Simulation summary

- Cu2HgSnS4 (I-42m), -1.5% biaxial strain in the (001) plane: HSE cell volume per atom 21.4 Å³ per atom